Calculated properties

SevenNet-l3i5 (machine-learned potential) run on MnNi5Sn2N2 (I4/mmm, tetragonal) finished: ΔE_f = -0.09 eV/atom
r²SCAN run on Mg2CdZn2S5 (I-4m2) finished: static relative permittivity = 7.7
HSE06 run on ScZrTaO6 (P4_2nm, tetragonal), biaxially strained by -1.2% in the (001) plane finished: lowest Γ-point phonon frequency excluding acoustic modes (imaginary reported as negative) = 69.71 cm⁻¹
HSE12s run on Cs2TiBr4Cl2 (I4/mmm, tetragonal) finished: theoretical smallest direct gap = 2.837 eV